With DFT-PBEsol, we obtain for monoclinic WPdAu<sub>3</sub> (Cm) a computed E<sub>gap</sub> of 0.00 eV.

Calculations on the (101) surface of tetragonal Sc<sub>2</sub>PdCu<sub>2</sub> (I4/mmm) (9.6 Å thick film) with DFT-r2SCAN yield a surface energy of 1.86 J m-2.

With DFT-r2SCAN, we obtain for the (10-10) surface of hexagonal TaZn<sub>3</sub> (P6<sub>3</sub>/mmc) (11.9 Å thick film) a surface energy of 1.97 J m-2.

With HSE12, we obtain for S at the O position (site 1 of 3) in γ-trititanium pentoxide (1/20 substitution) (remark: doubtful: the average over energy may be far from the value at the Fermi level itself, and can even change the other way) an average DOS within approximately ±0.4 eV of the Fermi level of 0.173 states/eV per atom.

With DFT (LDA), we obtain for the (100) surface of orthorhombic Sc<sub>5</sub>SbSe<sub>4</sub> (Immm) (11.0 Å thick film) an average DOS within approximately ±0.2 eV of the Fermi level of 0.651 states/eV per atom.

With MACE-MPA-0 (machine-learned potential), we obtain for monoclinic V<sub>5</sub>SeS<sub>3</sub> (Cm) an ω<sub>max</sub>(Γ) of the simulation cell of 291.3 cm^-1 and a ΔH<sub>mix</sub> relative to V<sub>5</sub>Se<sub>4</sub> (I4/m) and V<sub>5</sub>S<sub>4</sub> (I4/m) of 7.891 meV/atom.

With DFT-r2SCAN, we obtain for a neutral Rh monovacancy in tetragonal SrRhGeSi<sub>2</sub> (I4mm) (25-atom supercell) an average outward movement of the atoms coordinating the defect site of 0.045 angstrom and a largest displacement of a host atom of 0.272 angstrom.

With DFT-r2SCAN, we obtain for a neutral Ga-on-As antisite defect (site 1 of 2) in rhombohedral Ga<sub>3</sub>As<sub>2</sub>Sb (R3) (24 atoms per supercell, pure elements as reference) a formation energy of 1.94 eV.

Calculations on monoclinic CrCo<sub>4</sub>Rh<sub>4</sub> (Cm) with DFT-PBEsol (remark: doubtful) yield a volume of 11.9 Å3/atom.

With DFT-HSE06, we obtain for Si at the Al position in cubic MgZrRhAl (F-43m) (1/8 substitution) a computed widest band gap in the vicinity of the Fermi level of 0.878 eV and a computed gap between the highest occupied and lowest unoccupied levels of 0.000 eV.

Calculations on Sc at the Y position (next to 12 Ir, 1 Y and 3 Zr) in monoclinic Y<sub>3</sub>ZrIr<sub>8</sub> (Cm) (1/9 substitution) with DFT-HSE06 yield an average DOS within approximately ±0.4 eV of the Fermi level of 0.508 states/eV per atom.

Calculations on the (11-20) surface of Mg2Cd2Se3Te (R3m) (6.5 Å film) with DFT-HSE06 yield a computed E<sub>gap</sub> of 2.66 eV.

With DFT-r2SCAN, we obtain for orthorhombic MgPtPdAu (Pmmm) an average DOS within approximately ±0.4 eV of the Fermi level of 0.537 states/eV per atom.

With DFT-r2SCAN, we obtain for the (11-20) surface of trigonal BaFeTeO<sub>6</sub> (P312) (7.6 Å thick film) a surface energy of 0.80 J m-2.

With DD-RSH-CAM, we obtain for Sb at the S position in monoclinic sulphur trioxide (SO<sub>3</sub>) (P2<sub>1</sub>/c) (x_Sb = 25%) a computed gap between the highest occupied and lowest unoccupied levels of 6.800 eV, a total magnetic moment per cell of 1 μ_B and a maximum site-projected spin moment of 0.835 μ_B.

With r2SCAN+rVV10, we obtain for Ni substituting for Fe in cubic perovskite SrFeO3 (Pm-3m) (1 in 8) an average DOS within approximately ±0.4 eV of the Fermi level of 0.128 states/eV per atom, a spin polarization near E<sub>F</sub> of 21.09 %, a total magnetic moment per cell of 27.52 μ_B and a maximum site-projected spin moment of 3.167 μ_B.

With DFT-PBEsol, we obtain for Al2GeTe (I-42d) a direction-averaged hole mass m<sub>h</sub> (harmonic mean) of 0.196 m₀, a Hill shear modulus of 28.73 GPa, a Young's modulus E in the Hill approximation of 73.15 GPa, an elastic constant C<sub>11</sub> of 79.11 GPa and an elastic constant C<sub>12</sub> of 41.19 GPa.

Calculations on the (100) surface of tetragonal Sc<sub>2</sub>S (P4/nmm) (10.8 Å thick film) with DFT-HSE06 yield an average DOS within approximately ±0.2 eV of the Fermi level of 0.501 states/eV per atom.

Calculations on the (010) surface of orthorhombic IrRh<sub>2</sub>In<sub>3</sub> (Cmmm) (6.6 Å thick film) with DFT-HSE06 yield a computed E<sub>gap</sub> of 0.00 eV.

Calculations on Zn at the Mn position in tetragonal MnAu<sub>5</sub>Al (P4/mmm) (1/4 substitution) with DFT-r2SCAN yield a lattice constant a of 4.196 angstrom, a cell length c of 6.994 angstrom, an average distance from the dopant site to its 12 nearest neighbors of 2.905 angstrom and a ΔV/V (per-atom volumes) of -0.341 %.

With DFT-PBEsol, we obtain for the neutral Nb self-interstitial in trigonal NbTi<sub>2</sub>Si<sub>2</sub>C<sub>5</sub> (P3m1) (30 atoms per supercell, pure elements as reference) (remark: doubtful: the cells may differ in a second way, such as a distortion that only some of them made, so their differences needn't come from the stated change) a formation energy of -2.32 eV.

Calculations on the (100) surface of orthorhombic perovskite neodymium scandate (5.7 Å thick film) with DFT-PBEsol yield an average nearest-neighbour interatomic distance of 2.051 angstrom, a z<sub>max</sub> − z<sub>min</sub> of the slab's atomic positions of 4.627 angstrom and a minimum nearest-neighbour distance of 1.968 angstrom.

With r2SCAN+D3(BJ), we obtain for Ag at the Ca position (4-fold site) in orthorhombic Ca<sub>3</sub>SnF<sub>2</sub> (Cmcm) (1/12 substitution) a computed widest band gap in the vicinity of the Fermi level of 0.981 eV and a computed gap between the highest occupied and lowest unoccupied levels of 0.000 eV.

With mTASK, we obtain for Au at the Li position (site 2 of 2) in Föppl-structure lithium peroxide (x_Au = 25%) a computed gap between the highest occupied and lowest unoccupied levels of 1.664 eV.